Computed values

When BaSn2Te2Se (I4/mmm, tetragonal) is calculated with r2SCAN+rVV10, the energy of formation is -0.94 eV/atom.
When HfCu4Si2 (P42/mnm, tetragonal) is calculated with r2SCAN meta-GGA, the energy of formation is -0.33 eV/atom.